Simulation summary

bare α-quartz SiO2(0001), closed by siloxane bridges, reaction HfCl4 → HfCl3* + Cl* (dissociative adsorption), 1.44 nm² cell by HSE06-D3(BJ)//r²SCAN+rVV10 (remark: r2SCAN+rVV10 missed its lab check on barriers; a lower path may exist; another bond may react more easily; may be largely strain; the saddle may be that of another motion) → reverse activation energy 0.55 eV
indium gallium oxide (amorphous, 1 In per 2 Ga), O atom (bonded to 3 Ga; 2.81 Å from the defect) at an O vacancy with two H 3.5 and 4.1 Å away (charge 0; as two H on metals; the missing O was bonded to 1 In and 2 Ga; the metals nearest to the vacant site are Ga at 2.0 Å, In at 2.0 Å, Ga at 2.3 Å, In at 3.0 Å and In at 3.5 Å) by r²SCAN (remark: such values missed their lab check; a learned potential made the glass) → nuclear quadrupole coupling constant C_Q of ¹⁷O 6.42 MHz, η (EFG) 0.29
gas-phase dissociation PMe2(OiPr) → PMe2 + OiPr by ωB97M-V//ωB97X-D3(BJ) (remark: not checked against measurements) → D_0 3.70 eV
surface step MoI₄* + SiI₃* → MoI₃* + SiI₄* at Si-terminated MoSi₂(10-11) in its hexagonal phase by harmonic transition-state theory on rev-vdW-DF2 (remark: this method missed its lab check on barriers; the surface itself rearranges; an adsorbate has partly split) → log₁₀(k1/s⁻¹), forward step, per site with θ = 1 for each adsorbed reactant, T = 200 °C -6.2, log₁₀(k1/s⁻¹), forward step, per site with θ = 1 for each adsorbed reactant, T = 300 °C -2.9, log₁₀(k1/s⁻¹), forward step, per site with θ = 1 for each adsorbed reactant, T = 400 °C -0.5
zinc-blende InP, (Si_In + Cd_In) complex, charge 0, atom: P with 1 Si at 2.26 Å, 2 In at 2.60 Å and 1 Cd at 2.61 Å, 2.3 Å from the defect by HSE06 ΔSCF on r²SCAN geometries (remark: such values missed their lab check, which had only other elements; one k-point can split like atoms by about 0.3 eV) → P 2p core-level shift relative to the perfect crystal 0.19 eV
hafnium zirconium oxide HfZrO₄ (space group P2₁), Re_Zr defect, an ordered alloy by G0W0@r²SCAN + r²SCAN relaxation energies (remark: spin-orbit coupling matters here, and is left out; less sure for a partly filled d or f shell; a charge may not be stable; the host's gap may be too narrow; not converged with the cell's size; not checked against measurements) → (2−/3−) defect level above the top of the valence band 4.87 eV
bare cubic TaN(100), distorted, surface Ta atom (bonded to 5 N, and to O of the adsorbate; 0.6 Å below the adsorbate-free surface's top heavy atom; one of 2 alike) beside intact adsorbed EtCOOH, coverage 0.65 per nm² by RPBE ΔSCF on r²SCAN+rVV10 geometries (remark: its lab check passed, but had no case like this; the thin slab distorts; the surface is metastable, as it has a lower form; the slab is probably too thin, so it may be 0.4 eV off; its calibration, in a metal, may not carry over; at best metastable, as a reacted form is lower) → BE(Ta 4f7/2) relative to the Fermi edge with single-line experimental calibration 23.76 eV
amorphous In-Ga-Zn oxide (In:Ga:Zn = 5:1:6), In atom (bonded to 6 O; 3.95 Å from the defect) at an O vacancy holding one H (charge -1; as H on metal; the missing O was bonded to 3 In and 1 Ga; nearest metals In at 2.2 Å, In at 2.6 Å, Ga at 2.7 Å, In at 2.8 Å and In at 3.3 Å) by r²SCAN (remark: such values missed their lab check, which had only other elements; a learned potential made the glass; it may ionize in a larger cell; metals trap two of the electrons, and in HSE06 such forms are almost never as stable as charge +1) → C_Q(¹¹⁵In) -188 MHz, η (EFG) 0.86